Simulation summary

amorphous InGaZnO$_4$ (a-InGaZnO$_4$), In atom (bonded to 6 O; 3.85 Å from the defect) at an O vacancy (charge 0; the missing O was bonded to 2 Ga and 1 Zn; nearest metals Ga at 1.6 Å, Ga at 1.6 Å, Zn at 2.0 Å, Zn at 3.8 Å and In at 3.8 Å) / DFT (r2SCAN) (remark: not checked against measurements; a learned potential made the glass; with the core hole its sign may differ) / initial-state In 1s core-level binding energy shift relative to the In average in the defect-free film -0.17 eV / defect-induced initial-state shift in the In 1s binding energy of the same atom 0.00 eV